DFT results

compound & space group & case & theory & remark & unit-cell edge length a [Å] & c [Å] \\
\hline
Ti₂RuAl & P4/mmm & substitutional gallium impurity at the aluminum site (Ga(Al)), doped with 12.5% gallium & PBEsol & doubtful: differences from other cells or methods may come from unequal k-meshes, smearings or other settings & 4.217 & 3.321 \\